formula, symmetry, case, method, remark, result
amorphous SiO2 with 4.1 OH per nm², -, "N atom (in C10H31N5Ta; bonded to H, 2 C and Ta) of reacted Ta(NMe2)5 (turned into C10H31N5Ta (with H from the slab, on O)), coverage 0.69 per nm²", PBEsol ΔSCF on r²SCAN+rVV10 geometries, "not checked against measurements; one small patch, and a learned potential made the glass; the surface is metastable, as it has a lower form; other products may be lower", "core-level N 1s binding-energy shift (relative to N bonded to 2 C and Ta in gaseous Ta(NMe2)5, the mean over its unlike such atoms) 1.91 eV"
polar o-phase (Pca21) ZrO₂ (011) film with 8 layers of metal ions and vacuum on both sides, -, "c as the polar axis, biaxial strain of -1.5%, OH⁻/H⁺ adsorbed on the positive/negative polar surfaces, 1 each per 37 Å²", r²SCAN+rVV10, not checked against measurements, "average Bader charge on the cations of cation plane 7, counting from the surface with positive polarization charge 2.69 e; average Bader charge on the cations of cation plane 8, counting from the surface with positive polarization charge 2.62 e"
gaseous Ga(allyl)3, -, name: tris(allyl)gallium, ωB97X-D3(BJ), -, shortest centre–ligand Ga–C bond distance 1.981 Å; maximum centre-to-ligand Ga–C distance 3.890 Å; smallest allyl-Ga-allyl angle 89 degrees; largest allyl-Ga-allyl angle 140 degrees
dissociation of adsorbed N₂H₄ into adsorbed NH₂NH and H on CH₂CHCH₂-precovered Rh(111) (2.0 CH₂CHCH₂ per nm²), -, cell cross-section 1.01 nm^2, rev-vdW-DF2, not checked against measurements, ΔEr (each adsorbed species calculated separately) -0.46 eV
"SiFCH₃(ads) → CH₃(ads) + SiF(ads) on PtSi(011) with Si termination, axes b < a < c", -, -, r²SCAN+rVV10//rev-vdW-DF2, not checked against measurements, ΔEr (each adsorbed species calculated separately) -0.51 eV
InCl₃ adsorbed on H-terminated Si(100)-(2×1) with one H per dimer atom, -, "non-dissociative adsorption, θ = 0.85 nm⁻²", ωB97M-V//r²SCAN+rVV10, "not checked against measurements; counts from the monomer, though the vapour can be largely dimers; at best metastable, as a reacted form is lower in r2SCAN+rVV10", binding energy to the surface (negative if bound) -0.76 eV
"loss of one F atom from adsorbed SiF₄ to the Ru(0001) surface, leaving SiF₃* and F*", -, -, rev-vdW-DF2, this method missed its lab check; DFT didn't follow the whole path, "Ea from the adsorbed reactant 0.63 eV; transition-state level on the energy profile, with the gas-phase reactant as zero 0.42 eV"
glassy InGaZnO₄, -, "O atom (bonded to 2 In and 1 Ga; 2.69 Å from the defect) at an O vacancy holding one H (charge -1; as H on metal; the missing O was bonded to 1 In, 1 Ga and 1 Zn; nearest metals Ga at 1.4 Å, In at 1.7 Å, Zn at 2.2 Å, Zn at 3.3 Å and In at 3.5 Å)", DFT (r2SCAN), "such values missed their lab check; a learned potential made the glass; metals trap two of the electrons, and in HSE06 such forms are almost never as stable as charge +1; the sign means little, as η is near 1", ¹⁷O quadrupole coupling C_Q (eQV_zz/h) 4.70 MHz; η (EFG) 0.91
polar orthorhombic (Pca21) ZrO2 with Sc on 6.25% of the cation sites and compensating vacancies on 1.56% of the O sites, -, "(111) film at -2% biaxial strain, one quasi-random Zr30Sc2O63 cell, single domain, axis 1 the long one and 3 along the polarization as counted from fluorite", r²SCAN+rVV10, not checked against measurements, "piezoelectric charge constant d33,f of a clamped film, perpendicular to the film plane -3.05 pm/V"
the reaction Mo(OH)Cl4* → MoCl4* + OH* on Mo(110), -, -, rev-vdW-DF2, this method puts whole depositions too far uphill, ΔEr (each adsorbed species calculated separately) -1.03 eV
bilayer of a-Al₂O₃ on top of a-InGaZnO₄, -, added Cl atom (bonded to 3 Al at 2.26 to 2.44 Å; 5.2 Å into the amorphous Al2O3 from the interface) at an O vacancy with added Cl (charge +1; 5.2 Å into the amorphous Al2O3 from the interface) in a stack, hybrid DFT (HSE06), one small model of the interface, q_IAO(Cl) in the ground state -0.07 e
m-HfO₂, -, "Ag-for-Hf substitution (AgHf), charge -3, atom: O with 2 Hf at 1.94 to 2.02 Å and 1 Ag at 2.25 Å, 2.3 Å from the defect", r²SCAN ΔSCF, such values missed their lab check, O 1s core-level shift relative to the same site in the perfect crystal -1.35 eV; O 1s core-level binding energy shift relative to the average over O sites in the perfect crystal -1.60 eV; initial-state O 1s binding-energy shift with respect to the corresponding site in the pristine crystal -1.20 eV; screening contribution to the O 1s binding-energy shift with respect to the corresponding site in the pristine crystal -0.15 eV
zinc blende Ge₀.₅Si₀.₅, F4̄3m, Co-for-Ge substitution (CoGe), hybrid DFT (HSE06), less sure for a partly filled d or f shell; this method missed its lab check, transition level ε(-1/0) measured from the VBM 0.58 eV; transition level ε(-1/0) measured down from the CBM 0.51 eV
gaseous MgCp(NCO), -, name: (cyclopentadienyl)(isocyanato)magnesium, ωB97M-V//ωB97X-D3(BJ), -, magnesium 3s content of the orbital containing the added electron in the relaxed negative ion 66 %; weight of the relaxed anion's excess-electron orbital outside the span of the occupied free-atom shells 24 %; r.m.s. radius of the attached electron's orbital in the geometry-optimised anion 2.5 Å
a-HfO₂/a-In₃GaZn₂O₈ interface with a nearby oxygen vacancy, -, "0.5 Å into the amorphous In3GaZn2O8 from interface 2, total charge +1, reaction: H in the O vacancy → the vacancy + H on a nearby anion", hybrid DFT (HSE06), one path at one site in one model; not checked against measurements, activation energy of the forward reaction 1.41 eV
amorphous In-Zn oxide (In:Zn = 1:1), -, "Zn atom (bonded to 4 O; 2.71 Å from the defect) at interstitial H (charge +1; as a hydroxyl; nearest metals Zn at 2.4 Å, In at 2.5 Å, Zn at 2.6 Å, In at 2.7 Å and Zn at 2.7 Å)", DFT (r2SCAN), such values missed their lab check; a learned potential made the glass; includes a lasting rearrangement of the glass, zinc-67 quadrupolar coupling C_Q -17.5 MHz; η (EFG) 0.42